TASK run on O vacancy near the SiO2/4H-SiC(1-100) interface, 5.5 Å from interface 1 in a-SiO2, coordinated by 2 Si (remark: one site in one model; shallow levels aren't counted) finished: equilibrium charge state for EF = E_VBM of 4H-SiC = 2 e, stable charge state at the CBM of 4H-SiC = 0.00 e